DFT results

Compound & System & Method & Enthalpy relative to the zinc blende structure [meV/atom] \\
\hline
2H-SiC & at 10 GPa & DFT-r2SCAN & 4.23 \\